DFT-r2SCAN predicts that an O atom (bonded to 1 Ga and 2 Zn; 3.51 Å from the defect) at an O vacancy with one H 4.0 Å away (charge -1; as H on metal; the missing O was bonded to 1 Ga and 2 Zn; the metals nearest to the vacant site are Zn at 1.4 Å, Zn at 1.7 Å, Ga at 2.1 Å, Ga at 3.1 Å and Zn at 3.2 Å) in a-Ga-Zn-O (cation ratio Ga:Zn = 1:2) (remark: not checked against measurements; a learned potential made the glass; metals trap two of the electrons, and in HSE06 such forms are almost never as stable as charge +1; without the cell's charged background, about 0.2 eV higher per unit of positive charge; with the core hole its sign may differ) has an initial-state contribution to the O 1s binding energy shift from the average over O atoms in the defect-free film of -0.42 eV and an initial-state contribution to the O 1s binding energy shift, referenced to the same atom with no defect present of 0.02 eV.
DFT-r2SCAN gives an O atom (neighbours Zn at 1.94 Å (which has 4 O), Zn at 2.02 Å (4 O), In at 2.11 Å (5 O), In at 2.31 Å (5 O); 2.4 Å from the defect) at an O vacancy (charge +2; the missing O was bonded to 2 In and 2 Zn; nearest metals Zn at 2.3 Å, Zn at 2.4 Å, In at 2.4 Å, In at 2.7 Å and Zn at 2.9 Å) in amorphous In-Zn oxide (In:Zn = 1:5) (remark: not checked against measurements; a learned potential made the glass; without the cell's charged background, about 0.2 eV higher per unit of positive charge; with the core hole its sign may differ) an initial-state contribution to the O 1s binding energy shift from the average over O atoms in the defect-free film of 0.57 eV and an initial-state contribution to the O 1s binding energy shift, referenced to the same atom with no defect present of 0.78 eV.
DFT-r2SCAN gives an O atom (bonded to 1 In and 3 Zn; 2.75 Å from the defect) at an O vacancy holding one H (charge -1; as H on metal; the missing O was bonded to 3 In and 1 Zn; nearest metals In at 2.0 Å, In at 2.1 Å, Zn at 2.4 Å, Zn at 3.2 Å and Zn at 3.2 Å) in amorphous In-Ga-Zn oxide (In:Ga:Zn = 2:1:3) (remark: not checked against measurements; a learned potential made the glass; it may ionize in a larger cell; metals trap two of the electrons, and in HSE06 such forms are almost never as stable as charge +1; includes a lasting rearrangement of the glass; without the cell's charged background, about 0.2 eV higher per unit of positive charge; with the core hole its sign may differ) an initial-state contribution to the O 1s binding energy shift from the average over O atoms in the defect-free film of 0.10 eV and an initial-state contribution to the O 1s binding energy shift, referenced to the same atom with no defect present of -0.05 eV.
DFT-r2SCAN gives an O atom (bonded to 2 Ga and 1 Zn; 3.70 Å from the defect) at an O vacancy holding two H (charge 0; as two H on metals; the missing O was bonded to 2 Ga and 1 Zn; nearest metals Ga at 1.7 Å, Ga at 2.0 Å, Zn at 2.4 Å, Zn at 3.0 Å and Zn at 3.3 Å) in a-Ga-Zn-O (cation ratio Ga:Zn = 1:1) (remark: not checked against measurements; a learned potential made the glass; with the core hole its sign may differ) an initial-state contribution to the O 1s binding energy shift from the average over O atoms in the defect-free film of 0.13 eV and an initial-state contribution to the O 1s binding energy shift, referenced to the same atom with no defect present of -0.16 eV.